DFT results

Q: What does HSE06 give for Cu3O2F2 in P21/c?
A: The shortest distance between two atoms is 1.893 Å.

Task: estimate the r2SCAN result for Sc3AsTe2 in C2/c.
Answer: shortest distance between two atoms 2.694 Å

Task: estimate the r2SCAN result for WTiO4 in P21.
Answer: shortest distance between two atoms 1.913 Å

Q: What does r2SCAN give for CrLaOSe2 in C2/m?
A: The shortest distance between two atoms is 1.994 Å.

Task: estimate the r2SCAN result for GaMgAs in C2.
Answer: shortest distance between two atoms 2.479 Å

Task: estimate the r2SCAN result for Co7V3 in C2/m.
Answer: shortest distance between two atoms 2.394 Å

Q: What does r2SCAN give for Y6C2NTe3 in C2/m?
A: The shortest distance between two atoms is 2.561 Å.

Q: What does r2SCAN give for Au6RuHf2 in C2/m?
A: The shortest distance between two atoms is 2.692 Å.

Task: estimate the HSE06 result for Zn2Hg2STe3 in Cm.
Answer: shortest distance between two atoms 2.368 Å

Q: What does HSE06 give for Mn2Ta2O7 in C2/m (remark: not the ground state)?
A: The shortest distance between two atoms is 1.837 Å.

Q: What does PBEsol give for Bi2AgSe3Cl in P2_1/m?
A: The shortest distance between two atoms is 2.728 Å.

Q: What does r2SCAN give for Sc3TaNb2C6 in C2/m?
A: The shortest distance between two atoms is 2.221 Å.

Q: What does r2SCAN give for NbTa6 in C2/m?
A: The shortest distance between two atoms is 2.838 Å.

Q: What does r2SCAN give for Ni3CuSn3 in Cm?
A: The shortest distance between two atoms is 2.440 Å.

Q: What does HSE06 give for Zn6S5Te in C2?
A: The shortest distance between two atoms is 2.347 Å.

Q: What does HSE06 give for BiScSr2O6 in P2_1/c?
A: The shortest distance between two atoms is 2.081 Å.

Task: estimate the r2SCAN result for RuHf2Si2 in C2/m.
Answer: shortest distance between two atoms 2.324 Å

Task: estimate the r2SCAN result for WV9 in P2_1/m.
Answer: shortest distance between two atoms 2.522 Å

Task: estimate the HSE06 result for Ba2CN2I2 in C2/m.
Answer: shortest distance between two atoms 1.230 Å

Q: What does HSE06 give for Cu2Ge3O8 in C2/m (remark: not the ground state)?
A: The shortest distance between two atoms is 1.826 Å.

Q: What does r2SCAN give for Cu4Ru2La3 in C2/m?
A: The shortest distance between two atoms is 2.405 Å.

Q: What does PBEsol give for alpha-NdB3O6?
A: The shortest distance between two atoms is 1.333 Å.

Q: What does PBEsol give for CoFeSb4 in P2/m?
A: The shortest distance between two atoms is 2.518 Å.

Task: estimate the PBEsol result for Sn2Pb5Se7 in C2/m.
Answer: shortest distance between two atoms 2.971 Å